Mo2Co3Si [P63/mmc] | r²SCAN | density 9.292 g/cm³ | mean distance to the nearest neighbour 2.422 Å | lattice constant a 4.723 Å | mean distance from the Mo site to its 16 nearest neighbours 2.752 Å
Hf2Ge [I4/mcm] | WC | volume 18.9 Å³/atom
MgZn3Se4 [Cm], Cm-type order, 46% pairs of dissimilar atoms | GGA-PBEsol | energy relative to the Cm order with 42% unlike pairs -1.460 meV/atom
Ba4SbAsBr2 [I-4m2] | LAK | hole mass (harmonic mean over directions) 0.500 m_e
Co2Sn3Pb [Fmm2] | GGA-PBEsol | density of states within about 0.2 eV of the Fermi level 0.542 states/eV per atom | shear modulus (Hill average) 54.70 GPa | Young's modulus (Hill average) 140.5 GPa | Poisson's ratio (Hill average) 0.284 | longitudinal speed of sound in a polycrystal 4.203 km/s | transverse speed of sound in a polycrystal 2.307 km/s
CaBeNH [P3m1] | PBEsol+D3(BJ) | calculated band gap 1.25 eV
Cu3AsS4 [Pm] | GGA-PBEsol | density of states within about 0.4 eV of the Fermi level 0.478 states/eV per atom | energy relative to the Pmn21 order 73.24 meV/atom
wolframite-type MgWO4 [P2/c] | PBE0@PBE | calculated band gap 5.85 eV; vs measured: band gap = 4.06 eV (wolframite, direct, optical absorption)
Sc4Pt2PdNi [R-3m], 8 GPa | r²SCAN | volume 16.4 Å³/atom
NbW2S8 [P-3m1] | MS1 (remark: doubtful: it includes the strain energy of another functional's geometry) | energy of formation -0.21 eV/atom
Ta2MoWSi2C6 [Cm] | r2SCAN+D3(BJ)-ATM | density of states within about 0.4 eV of the Fermi level 0.375 states/eV per atom
Mg3Ag2P2Te [P4/mmm] | r²SCAN | volume 19.9 Å³/atom
BaCaRh4In2 [P2/m] | LDA (remark: doubtful: it includes the strain energy of another functional's geometry) | energy of formation -0.23 eV/atom
WSb2 [I4/mcm] | r²SCAN | volume 21.0 Å³/atom
Ba3Al2Ge2 [Immm] | LDA | density of states within about 0.2 eV of the Fermi level 0.565 states/eV per atom
L12 MnPt3 | SCAN+rVV10 | net moment 1.13 μB/atom; vs measured: saturation moment per atom = 1.03 μB (Cu3Au type, 77 K)